Simulation summary

| crystal | symmetry | method | largest atomic moment [μB] | magnetisation [T] | lead of parallel spins over the best other order [meV per magnetic atom] |
|---|---|---|---|---|---|
| Fe3ScO6 | R3 | r2SCAN meta-GGA | 3.82 | 0.56 | -269 |